Crystal	Space group	Case	Method	Remark	Result
non-crystalline In–Ga–Zn oxide with [In]:[Ga]:[Zn] = 2:1:3	-	O atom (neighbours Zn at 1.90 Å (which has 4 O), Zn at 1.95 Å (4 O), Zn at 1.96 Å (4 O), In at 2.16 Å (6 O); 2.7 Å from the defect) at an O vacancy holding one H (charge -1; as H on metal; the missing O was bonded to 2 In, 1 Ga and 1 Zn; nearest metals In at 1.8 Å, In at 2.2 Å, Ga at 2.4 Å, Zn at 2.8 Å and Zn at 3.4 Å)	r2SCAN ΔSCF	not checked against measurements; a learned potential made the glass; it may ionize in a larger cell; metals trap two of the electrons, and in HSE06 such forms are almost never as stable as charge +1; includes a lasting rearrangement of the glass; without the cell's charged background, about 0.2 eV higher per unit of positive charge	O 1s XPS binding energy shift vs. the mean over O atoms in the defect-free film 0.11 eV
amine-functionalized monoclinic HfO2(001) (3.8 bridging NH2 per nm², 3.8 bridging OH per nm²)	-	band of the bend of OH bonded to two Hf (the 3rd highest in wavenumber of 3 such; 2 modes per cell) at the reacting site after the step N-H* + HfCl4 → N-HfCl3* + HCl, 1.1 nm² surface cell	r2SCAN+rVV10	such values missed their lab check in r2SCAN+rVV10; the product may have lower forms	harmonic vibrational frequency (intensity-weighted average) 875 cm-1; harmonic band position after H → D exchange 641 cm-1
amorphous In-Ga oxide (In:Ga = 1:2)	-	O atom (bonded to 4 Ga; 3.88 Å from the defect) at interstitial H (charge -1; as H on metal; nearest metals Ga at 1.7 Å, Ga at 1.9 Å, In at 3.3 Å, Ga at 3.4 Å and Ga at 3.4 Å)	LAK on r2SCAN geometries	such values missed their lab check; a learned potential made the glass; usually not the lowest form at this charge	¹⁷O quadrupole coupling constant (C_Q) 2.77 MHz
C replacing O, plus added H, near the interface of an amorphous Al2O3 layer on amorphous InGaZn4O7	-	distance from interface 1 into the amorphous InGaZn4O7: 6.6 Å	r²SCAN	one site in one model; includes a wider rearrangement of the stack; an unsure charge correction; not checked against measurements	hydrogen binding energy (positive when bound, relative to the free atom) for a charge-conserving reaction at q = +4 1.73 eV
MoBr4(ads) → MoBr3(ads) + Br(ads) on Mo3Si(110) (Si termination, Si precoverage 8.9 nm⁻²)	-	supercell area of 1.35 nm²	RPBE//rev-vdW-DF2	the saddle has no imaginary mode on a rigid slab	apparent activation energy relative to the gas-phase reactant -0.79 eV
c-silicon	-	(Sn_Si + Ga_Si) complex, total magnetization (μB): 1 for q = 0, 0 for q = -1	HISS	the pair isn't bound at some charges; such values missed their lab check	full width at half maximum of the emission band at 0 K for electron capture at charge 0 0.17 eV; emission FWHM at 0 K for hole capture in charge state -1 0.13 eV
GeSe in the amorphous state	-	reaction Ge-Ge + H2S → Ge-SH + H-Ge of one molecule with one Ge-Ge bond, for cleavage of one 2.59 Å bond chosen for its low TS energy, with attack on Ge bound to 3 Se and 1 Ge, the leaving-group Ge joined to 2 Se and 2 Ge at 95°, 100° and 168° to the cleaved bond	r2SCAN on r2SCAN+rVV10 geometries	barely checked against measurements; a learned potential made the glass; other bonds change too; probably about 0.2 eV too low, to judge by coupled cluster on molecules; a higher saddle may lie on the way	reaction barrier measured from the free molecule and the empty glass 1.49 eV; activation energy relative to the molecule's lowest-energy state next to the bond 1.05 eV
bare (111)-oriented Rh	-	band of the C-H stretch of CH bonded to two C and Rh (the lower in wavenumber of 2 such; one mode per cell) at the reacting site before the step C5H5* + H* → CpH (earlier: CpH dissociates at a bond to H), 1.0 nm² surface cell	rev-vdW-DF2	such values missed their lab check in r2SCAN+rVV10	harmonic vibrational wavenumber ν̃ 3034 cm-1
planar-constrained hexagonal h-AlN with 8.33% of the cations replaced by Ca and 8.33% by Hf	-	lattice-matched in plane to wurtzite (0001), biaxially strained by +3%, one SQS supercell (Al40Ca4Hf4N48)	r2SCAN+rVV10	not checked against measurements	ΔE vs. wurtzite film 179.2 meV per formula unit
GeS2 in the amorphous state	-	reaction S-S + NH3 → S-NH2 + H-S of one molecule with one S-S bond, at one typical 2.02 Å bond, attacked S bonded to 1 S and 1 Ge, leaving S bonded to 1 S and 1 Ge at 105° to the bond	r2SCAN+rVV10	this method missed its lab check on reaction energies; a learned potential made the glass	ΔG of reaction at 25 °C, 1 bar per gas 0.78 eV; ΔG of reaction at 400 °C, 1 bar per gas 1.32 eV; ΔG of reaction at 900 °C, 1 bar per gas 1.97 eV
α-Al2O3 (0001) (hydroxylated, bridging OH: 15.3 nm⁻²)	-	Cl atom (bonded to W; accepting an H bond from O) of intact adsorbed WOCl4, coverage 0.73 × 10¹⁴ cm⁻²	r2SCAN ΔSCF on r2SCAN+rVV10 geometries	its lab check passed, but had no case like this; a bond of the surface opens	Cl 2p3/2 BE (vs. E_vac of the adsorbate-free surface, one-point calibration to experiment) 202.48 eV
one adsorbed B atom on an Nb(110) substrate	-	-	GGA-PBEsol	the same calculation in r2SCAN+rVV10 missed its lab check on barriers; the adatom is metastable, as it's lower once it enters or rearranges the surface; it may sink or react before it hops	surface migration energy by the hopping mechanism, easiest direction 1.199 eV
reaction of aqueous OH⁻ with SiH(NH2)2-H (H-rich nitride or polysilazane cluster) that breaks the Si-H bond	-	associative pathway, 3 additional explicit waters, etchant concentration 1 mol/L	PBE0-D3(BJ)/SMD//B3LYP-D4	this method missed its lab check; the change with temperature is unreliable	base-10 logarithm of the per-bond Eyring rate in s⁻¹ at 80 °C and an etchant concentration of 1 mol L⁻¹ 2.9
Ge(001)–Al2O3 interface	-	O atom (bonded to 1 Al at 1.90 Å and 2 Ge at 1.90 to 1.91 Å; 4.2 Å from the defect's centre; 0.6 Å into the amorphous Al2O3 from the interface) at a Ge dangling bond (backed by three Ge) with N in place of the Ge (charge 0; 1.2 Å into the Ge from the interface) in a stack	PBEsol ΔSCF on HSE06 geometries	atoms' shifts narrowly missed their lab check; one small model of the interface	O 1s core-level shift relative to the same atom in the defect-free structure -0.04 eV; ΔEB^initial(O 1s) vs. the same atom without the defect -0.05 eV; core-hole screening contribution to the O 1s shift with respect to the same atom in the absence of the defect 0.01 eV
the gas-phase oxidative addition Rh(hfac)(CO) + SiH2Cl2 → Rh(SiH2Cl)(hfac)Cl(CO)	-	hfac: hexafluoroacetylacetonate	collision theory for hard spheres 5 Å across	not checked against measurements; no saddle was found, and the real rate may be far lower; may be far slower at low pressure	log10 k∞ at 100 °C (upper limit, k∞ in cm³ molecule⁻¹ s⁻¹) -9.6; log10 k∞ at 200 °C (upper limit, k∞ in cm³ molecule⁻¹ s⁻¹) -9.5; log10 k∞ at 300 °C (upper limit, k∞ in cm³ molecule⁻¹ s⁻¹) -9.5; log10 k∞ at 400 °C (upper limit, k∞ in cm³ molecule⁻¹ s⁻¹) -9.5
ScAl	Pm-3m	Sn migration by the vacancy mechanism, on Al's site, paired with a vacancy of Al	optB86b-vdW on r2SCAN geometries	not checked against measurements	solute–vacancy binding enthalpy at 0 K (positive when the pair is bound) 0.17 eV
interstitial H atom near the interface of HfO2 with GaN(0001)	-	4.6 Å into a-HfO2, interface 2 = N-face (000-1) GaN in contact with HfO2, 1 O bonding in the +1 charge state, 3 Hf bonding in the -1 charge state, Fermi energy at the GaN VBM, H2 molecules as reference	HSE	one site in one model; the H stays a proton, with its electrons on the stack's own atoms; not checked against measurements	formation energy of the defect with charge q = 0 1.46 eV
gas-phase proton-transfer reaction SiH(CH3)3 + HBr → SiHBr(CH3)2 + CH4	-	-	PBE0-D3(BJ)//ωB97X-D3(BJ)	-	ΔrH(298 K) -105.1 kJ/mol
Si–Sb bond cleavage in SiF3–SbH2 (cluster model of Sb-doped Si) by aqueous OH⁻	-	associative pathway, 3 additional explicit waters, etchant concentration 1 mol/L	ωB97M-V/SMD//B3LYP-D4	this method missed its lab check; in ωB97M-V/SMD it lies below a neighboring minimum, so is no barrier from that side	Gibbs free energy of TS3 (H transfer) relative to the separated reactants at 25 °C -44.2 kJ/mol
pristine (11-20) facet of GaN	-	reaction PH3(g) → PH2* + H* (dissociative adsorption; PH2 goes to the Ga atom and H to the N atom) at two bonded surface atoms (bare Ga and bare N), cell area 1.14 nm²	RPBE//r2SCAN+rVV10	r2SCAN+rVV10 missed its lab check on barriers	activation energy Ea measured from the adsorbed state 1.07 eV; barrier height measured from the separated reactants 0.72 eV; reverse activation barrier Ea,r 1.70 eV
bare 4H-SiC(11-20)	-	reacted SiMe3(NMe2) (split into C4H12NSi (on C and Si) and CH3 (on Si)), coverage 0.93 per nm²	r2SCAN on r2SCAN+rVV10 geometries	other products may be lower	vacuum level with the adsorbate relative to that of the adsorbate-free surface -1.48 eV
reaction Ni(CH2CHCH2)(Cp)* + H* → Ni(Cp)* + CH3CHCH2* on Si-terminated NiSi2(111) precovered with 5.2 H per nm²	-	supercell area of 1.15 nm²	RPBE//rev-vdW-DF2	the barrier may be too high, as the path starts above the reactants' lowest state; a lower path, on which other bonds change too, may exist; the path may rise further; only an estimate, as no saddle converged	activation barrier with respect to the separately adsorbed reactants 1.74 eV
orthorhombic Hf0.5Zr0.5O2(100) on amorphous SiO2	-	O atom (bonded to 1 H at 0.96 Å and 1 Si at 1.65 Å with an angle of 115°; bonded to the added H; 1.3 Å into the amorphous SiO2 from the interface) at interstitial H (charge +1; 2.1 Å into the amorphous SiO2 from the interface) in a stack	r2SCAN ΔSCF on HSE06 geometries	atoms' shifts narrowly missed their lab check; one small model of the interface; the alloy is an ordered stand-in; includes this model's interface dipole	ΔEB(O 1s) relative to the mean defect-free o-Hf0.5Zr0.5O2 line 2.26 eV
zinc-blende ZnS	-	(Na_Zn + Na_Zn) complex, most stable geometry for each charge state	DD-r2SCAN	the pair may not be bound; not checked against measurements	ΔV_rel (q = -2, EF = EV) 23.8 Å3; relaxation volume in charge state -2 with the Fermi level at the conduction band minimum 4.0 Å3; lower bound over defect orientations of the formation energy change per unit tensile biaxial strain in the (001) plane, charge -2, Fermi level at VBM -104 meV/%; max. slope of formation energy vs. (001) biaxial tensile strain across orientational variants of the defect, q = -2, EF = VBM -77 meV/%; lowest slope of formation energy vs. tensile strain among defect orientations, uniaxial stress along [110], charge -2, Fermi level at the valence band maximum -53 meV/%; upper limit over orientations of the formation energy vs. tensile strain slope, uniaxial stress along [110], charge -2, Fermi energy at the valence band edge -28 meV/%
HNMe2 adsorbed on β-Si3N4(0001) with 6.0 Si-H and 6.0 NH per nm²	-	molecularly adsorbed at 0.67 per nm²	HSE06-D3//r2SCAN+rVV10	not checked against measurements	adsorption energy (negative if bound) -0.54 eV
β-ZrF4 (100) surface	-	reaction Zr* + 4 F* + 4 iPrOH(g) → Zr vacancy + Zr(OiPr)4(g) + 4 HF(g) at a top Zr atom (originally bonded to 6 F), 1.54 nm² supercell	ωB97M-V//r2SCAN+rVV10	r2SCAN+rVV10 missed its lab check on which materials etch	total reaction energy per atom removed 5.20 eV
O vacancy with added F near the interface of orthorhombic HfO2(100) on amorphous SiO2	-	in orthorhombic HfO2, 0.7 Å from interface 1	HSE	one site in one model; this method missed its lab check	Fermi-contact term A_iso for Hf-177, atom of highest spin density, q = 0 -17.9 MHz
adsorbate-free Cu (111) facet	-	surface Cu atom (bonded to 9 Cu, and to Mo of the adsorbate; 0.2 Å below the adsorbate-free surface's top heavy atom) beside the adsorbed product of the step MoCl4* → MoCl3* + Cl* (earlier: MoCl5 dissociates at its bond to Cl), coverage 1.14 × 10¹⁴ cm⁻²	r2SCAN ΔSCF on r2SCAN+rVV10 geometries	its lab check passed, but had no case like this; the product may have lower forms	Cu 2p3/2 core-level binding energy relative to EF (calibrated against one experimental peak) 933.03 eV; Cu 2p3/2 core-level shift with respect to the substrate line 0.22 eV; Cu 2p3/2 CLS in the initial-state approximation, relative to the substrate peak 0.43 eV; relaxation contribution to the Cu 2p3/2 chemical shift with respect to the substrate peak -0.21 eV
product-side complex on the gas-phase ligand-exchange pathway from Mo(CH3)2Cl2 + Al(CH3)3 to Mo(CH3)3Cl + Al(CH3)2Cl	-	triplet multiplicity	ωB97X-D3(BJ)	-	Al-Cl internuclear distance for the bond formed in going from reactants to products 2.22 Å; Mayer bond order of the new Al–Cl bond made by the reaction 0.74
non-crystalline In–Ga–Zn oxide with [In]:[Ga]:[Zn] = 1:2:1	-	O atom (bonded to 1 In, 1 Ga and 1 Zn; 1.64 Å from the defect) at an O vacancy holding two H (charge +2; as one H on metal and a hydroxyl; the missing O was bonded to 1 In, 1 Ga and 1 Zn; nearest metals Zn at 1.9 Å, Ga at 2.1 Å, In at 2.9 Å, Ga at 3.3 Å and Ga at 3.3 Å)	r²SCAN	such values missed their lab check; a learned potential made the glass	¹⁷O quadrupole coupling constant (C_Q) -4.14 MHz; quadrupolar asymmetry 0.61
bilayer of ZrSSe (S-Zr-Se from the bottom) in AbC BcA stacking	-	stacking written from the bottom layer up, anion sites capitalized	rev-vdW-DF2 with spin-orbit coupling	not checked against measurements	theoretical band gap Eg 0.37 eV
gas-phase reaction Hf(CH3)2Cp2 + Si(OH)(NH2)3 → Hf(OSi(NH2)3)(CH3)2Cp + CpH	-	second reactant: a molecular model of a silanol on nitride; surface modeled: silicon nitride	PW6B95-D3(BJ)//ωB97X-D3(BJ)	not checked against measurements; the new group bends back onto the metal, which a surface may not allow	ΔrH(298 K) -1.8 kJ/mol